DFT results

Formula; Space group; System; Functional; Remark; Stored energy of the relaxed damage [eV]
magnesia; #225; lattice O atom given an initial recoil energy, bonded to 6 Mg, 184-atom cell at 0 K, kicked about 3° off [211], 33° from pointing at a bonded neighbour, on a line that passes 1.1 Å from the Mg atom 1.8 Å ahead, one trajectory after a recoil of 74 eV; r2SCAN; not checked against measurements; 10.05